H-terminated Si(110) except at the reaction site, reaction GeCl4(g) → GeCl3* + Cl* (dissociative adsorption) at two top atoms that surface each other across a trough (bare Si and bare Si), 1.25 nm² slab cell by r2SCAN+rVV10 → ZPE correction to the activation barrier, relative to the adsorbed state -0.02 eV, ΔZPE of the transition state relative to the separated reactants -0.01 eV, ΔE_ZPE of adsorption, prior to reaction 0.01 eV, change in zero-point energy from the separated reactants to the product 0.04 eV
α-cristobalite SiO2(101) slab terminated with F at an areal density of 4.9 nm⁻², etch step (*O)SiF3 + H2O(g) → *OH + SiF3(OH)(g) (H2O breaking the last Si-O back bond; once the site has reacted with 2 HF), periodic slab with a lateral area of 1.63 nm² by r2SCAN+rVV10 → zero-point energy correction to the barrier relative to the adsorbed reactant -0.09 eV, ZPE(TS) − ZPE(separated reactants) 0.00 eV, ΔZPE_ads (before reaction) 0.09 eV, zero-point vibrational energy (ZPVE) correction to the reaction energy, with reactants and products at infinite separation 0.03 eV